DFT results

Compound & Space group & Case & Method & Result \\
\hline
tetragonal Sc2Zr2Ag & I4/mmm, No. 139 & - & r2SCAN & enthalpy of formation -0.08 eV atom⁻¹ \\
CuTa2F12 & P-1 & - & r²SCAN+rVV10 & local magnetic moment on Cu 0.80 Bohr magnetons \\
trigonal Ba3BiFe2O8 & P-3m1, No. 164 & - & HSE06 & calculated E_gap 1.49 eV \\
RbNaPtS2 & Cmc21 & - & r2SCAN & average QTAIM atomic volume of Rb 24.9 Å³; average QTAIM atomic volume of Na 10.9 Å³; average QTAIM atomic volume of Pt 25.0 Å³; average QTAIM atomic volume of S 29.5 Å³ \\
ScZr3Pt2 & Pmc21 & - & r2SCAN & volume 20.8 A^3/atom \\
Ti4Nb2C3Sb3 & C2/c & - & r2SCAN & volume 15.3 A^3/atom \\
trigonal Rb2Ga2Sb2O7 & P-3m1, No. 164 & - & r²SCAN shifted to the HSE06 gap & n(0) 1.77; ion-clamped dielectric constant 3.15; 589 nm refractive index 1.82; long-wavelength refractive-index anisotropy 0.051; refractive-index anisotropy at 589 nm 0.063; V-number 26 \\
orthorhombic cesium thiocyanate & Pnma, No. 62 & - & HSE06 & calculated E_gap 5.45 eV \\
cubic SnGeF6 & Fm-3m, No. 225 & 119Sn Mössbauer spectrum & r2SCAN & Sn isomer shift relative to CaSnO3 or SnO2 4.70 mm/s; electric quadrupole splitting at the tin nucleus 0.00 mm/s \\
orthorhombic Rb2KGaSb2 & Ibam, No. 72 & - & r²SCAN+rVV10 & splitting of the top two valence bands 0.00 eV \\
WPdPt4 & Pmmm & - & r2SCAN & nearest-neighbour Pt–Pt distance 2.68 Å; W–Pt nearest-neighbor distance 2.72 Å; nearest-neighbour Pd–Pd distance 2.76 Å \\
orthorhombic BaAlAs2 & Immm, No. 71 & - & r²SCAN+rVV10 & absolute value of the nuclear quadrupole coupling constant of aluminum 5.74 MHz; highest Al NQR frequency 1.56 MHz \\